formula & symmetry & system & functional & remark & result \\
\hline
gaseous HfF4(NHMe2) & - & name: (dimethylamine)tetrafluorohafnium & ωB97M-V//ωB97X-D3(BJ) & not checked against measurements; the ion is at best metastable; a dipole-bound anion wouldn't show in this basis & electron affinity E(optimized neutral) − E(optimized anion) -0.37 eV \\
reaction Co(CH2CHCH2)(CO)3(g) + 2 SiH3N(CH3)2(g) → CoSi2(s) + CH3CHCH2(g) + 2 HN(CH3)2(g) + 3 CO(g) + 3/2 H2(g) & - & - & RPBE//rev-vdW-DF2 & this method missed its lab check, putting depositions too far uphill & reaction energy (electronic) 0.44 eV; reaction Gibbs energy at 200 °C with all gaseous species at partial pressures of 1 bar -2.39 eV; reaction Gibbs energy at 300 °C with all gaseous species at partial pressures of 1 bar -2.97 eV; reaction Gibbs energy at 400 °C with all gaseous species at partial pressures of 1 bar -3.55 eV \\
S substituting for Co at the coincidence interface of Si-terminated CoSi2(111) with Ru(0001) & - & substituting on the most compressed Co site, one solute atom per 0.86 nm², matched at 7:13 surface cells, rotated by 5.2°, Ru strained by 2% and 2% & DFT (r2SCAN) & not checked against measurements; an idealized interface, with no sites tried inside the Ru & solute binding energy relative to a substitutional site in bulk CoSi2, negative if bound 0.25 eV \\
zinc-blende GaAs & F-43m & H_i, charge +1, no free-carrier scattering & PBEsol (partly with r2SCAN force constants) + T-matrix and Boltzmann transport & the same calculation in r2SCAN missed its lab check on dopants that give free carriers; the defect's scattering is probably a little low; from a small supercell, whose images affect the defect strongly; rough, as an atom is too loosely held to be harmonic & phononic thermal conductivity at room temperature with 1 × 10¹⁷ defects per cubic centimeter 35.9 W/(m·K); κ_lat(300 K) at a defect concentration of 1×10¹⁸ cm⁻³ 35.2 W/(m·K); k_L (300 K, defect conc. 1e19 cm⁻³) 31.1 W/(m·K); lattice thermal conductivity κ_L (300 K, 1e20 defects/cm³) 20.5 W/(m·K); k_L (300 K, defect conc. 1e21 cm⁻³) 9.08 W/(m·K) \\
RhI3(ads) → RhI2(ads) + I(ads) on RhAl(110) with mixed Al/Rh termination & - & - & harmonic transition-state theory on optB88-vdW//rev-vdW-DF2 & the same calculation in rev-vdW-DF2 missed its lab check on barriers & lg(k_fwd/s⁻¹) at 200 °C 11.6; lg(k_fwd/s⁻¹) at 300 °C 11.8; lg(k_fwd/s⁻¹) at 400 °C 11.8; log₁₀(k_−1/s⁻¹), reverse step, per site with θ = 1 for each reacting adsorbate, T = 300 °C 9.8; common logarithm of the reaction probability per molecule striking the surface from the gas at 300 °C 0.0 \\
clean α-Al2O3(0001) & - & O atom (bonded to C, and to Al of the surface; one of 2 alike) of intact adsorbed CO2, coverage 0.73 per nm² & PBEsol ΔSCF on r2SCAN+rVV10 geometries & - & O 1s binding energy (referenced to the vacuum level of the adsorbate-free surface, calibrated to one measured line) 538.23 eV; XPS chemical shift of O 1s from the substrate component 2.77 eV \\
amorphous GaZnO_x (Ga/Zn = 1/1) & - & O atom (bonded to 3 Ga; 2.74 Å from the defect) at interstitial H (charge -1; as H on metal; nearest metals Zn at 1.6 Å, Ga at 2.2 Å, Ga at 2.4 Å, Ga at 2.9 Å and Ga at 3.0 Å) & DFT (r2SCAN) & such values missed their lab check; a learned potential made the glass; usually not the lowest form at this charge & NQCC C_Q for ¹⁷O 5.81 MHz; electric field gradient asymmetry parameter 0.17 \\
the gas-phase dissociation GeF2(NH2)2⁻ → GeF2(NH2)⁻ + NH2 & - & - & ωB97M-V//ωB97X-D3(BJ) & not checked against measurements & energy change on dissociation at 0 K 1.12 eV \\
gaseous C2H4 & - & - & PBE0-D3(BJ) & - & C-H bond distance 1.08 Å; C-C distance 1.32 Å \\
a-Si3N4 slab terminated by NH2 (4.3 nm⁻²) and NH (4.3 nm⁻²) & - & MoO2Cl2 adsorbed on a full inhibitor layer of benzoic acid (bound by PhCOOH + NH2* → C7H5O2* + NH3; 4.3 per nm²), 1.16 nm² cell, gas at 10 Pa & transition-state theory on HSE06-D3(BJ)//r2SCAN+rVV10 & not checked against measurements; one patch of a glass that a learned potential made; the slab has a lower form; with estimated vibrations & log10(equilibrium coverage) of the molecularly adsorbed species at 400 °C, as a fraction of sites and with reactions neglected -9.6 \\
the gas-phase dissociative electron attachment e⁻ + MoCpBr → MoCp⁻ + Br & - & - & ωB97M-V//ωB97X-D3(BJ) & not checked against measurements & thermodynamic threshold (T = 0 K) 3.67 eV \\
gas-phase ligand exchange Ru(EtCp)(dmpd) + AlH3 → RuH(dmpd) + AlH2(EtCp) & - & dmpd: 2,4-dimethylpentadienyl & ωB97M-V//ωB97X-D3(BJ) & not checked against measurements & enthalpy of reaction at 298 K 218.1 kJ/mol; Gibbs free energy change for the reaction at 100 °C and 1 bar 196.2 kJ/mol; Gibbs free energy change for the reaction at 200 °C and 1 bar 190.1 kJ/mol; Gibbs free energy change for the reaction at 300 °C and 1 bar 183.9 kJ/mol; Gibbs free energy change for the reaction at 400 °C and 1 bar 177.7 kJ/mol \\
wurtzite Al0.75Sc0.25N containing 2.08 at.% indium relative to total cations & - & stress-free, one quasi-random Al35Sc12InN48 cell & r2SCAN+rVV10 & not checked against measurements & lattice parameter a 3.226 Å; c-axis length 5.024 Å \\
clean (110) surface of molybdenum & - & reaction MoCl5 → MoCl4* + Cl* at a full inhibitor layer of bis(dimethylamino)dimethylsilane (bound by SiMe2(NMe2)2 → SiC6H17N2* + ½ H2; 2.0 per nm²), 1.54 nm² cell & optB88-vdW//r2SCAN+rVV10 & not checked against measurements; from a constrained structure, not a true saddle; the inhibitors move aside, over an unknown barrier & ΔE_TS (vs. separated reactants) -5.07 eV \\
Sr–Te pair (neutral atoms, isolated) & - & lowest electronic state found, classical scattering by the repulsive part of the potential, by centre-of-mass energy & scalar-relativistic PBE0 & not checked against measurements & momentum-transfer cross section at 100 eV 5.72 Å²; momentum-transfer cross section at 300 eV 3.46 Å²; momentum-transfer cross section at 1000 eV 1.87 Å²; momentum-transfer cross section at 3000 eV 0.988 Å² \\
lone iridium adatom on suspended monolayer graphene with a subnanometre one-ring pore (six C atoms removed) whose 6 edge atoms are each capped by one hydrogen atom & - & where it lands, in a periodic sheet of 72 atoms & r2SCAN+rVV10 & - & Φ (atom side) 4.32 eV \\